Computed values

Q: What does BEEF-vdW give for Co1 Ir2 W1 (space group Ama2, orthorhombic) (remark: doubtful)?
A: The energy relative to the Amm2 structure is 7.14 meV/atom.